First-principles data

[r2SCAN] TiCuAl (Imma): shortest Cu–Al distance = 2.47 Å, shortest Ti–Cu distance = 2.87 Å
[r2SCAN] CrIr6W5 (Immm): shortest Cr–Ir distance = 2.73 Å, shortest W–Ir distance = 2.73 Å
[r2SCAN] GaLa2Ni3 (P63/mmc): shortest Ni–Ga distance = 2.39 Å, NN Ni–Ni separation = 2.39 Å, shortest La–Ni distance = 3.08 Å
[r²SCAN+U+rVV10] KNiRuCl6 (P312): shortest Ru–Cl distance = 2.37 Å, shortest Ni–Cl distance = 2.40 Å, shortest K–Cl distance = 3.07 Å
[r2SCAN] B2Ba2CaO6 (R-3m): shortest B–O distance = 1.38 Å, shortest Ca–O distance = 2.31 Å, shortest Ba–O distance = 2.80 Å
[r²SCAN+rVV10] BNH2Br2 (Cmc21): shortest N–H distance = 1.03 Å, shortest B–N distance = 1.56 Å, shortest B–Br distance = 2.02 Å
[r2SCAN] quaternary Heusler CoMnRhSn: shortest Co–Sn distance = 2.66 Å, shortest Mn–Co distance = 2.66 Å, shortest Mn–Rh distance = 2.66 Å
[r2SCAN] Nb3S6Zr (P6322): shortest Nb–S distance = 2.49 Å, shortest Zr–S distance = 2.59 Å
[r2SCAN] Al9Co2 (P21/c): shortest Co–Al distance = 2.36 Å
[r²SCAN+rVV10] EuI8K6 (Fm-3m): shortest Eu–I distance = 3.26 Å, shortest K–I distance = 3.49 Å
[r2SCAN] Au2Cu4Ni3 (C2/m): NN Ni–Ni separation = 2.49 Å, NN Cu–Cu separation = 2.50 Å, shortest Ni–Cu distance = 2.52 Å, shortest Ni–Au distance = 2.58 Å
[r²SCAN+U] Co2Fe6Mo8O45Sr16 (P1): shortest Mo–O distance = 1.84 Å, shortest Fe–O distance = 1.95 Å, shortest Co–O distance = 2.01 Å, shortest Sr–O distance = 2.47 Å
[r2SCAN] Pd4Sn (Fdd2): shortest Pd–Sn distance = 2.68 Å
[r²SCAN+rVV10] C18H14Cl2N2Zn (P-1): shortest H–C distance = 1.08 Å, shortest N–C distance = 1.32 Å, NN C–C separation = 1.37 Å, shortest N–Zn distance = 2.03 Å, shortest Zn–Cl distance = 2.24 Å
[r2SCAN] In5Sc6Sn (Immm): shortest Sc–In distance = 3.11 Å, shortest Sc–Sn distance = 3.12 Å
[r2SCAN] CaPdPtAl2 (P4/nmm): shortest Pt–Al distance = 2.46 Å, shortest Pd–Al distance = 2.49 Å, shortest Ca–Pt distance = 3.28 Å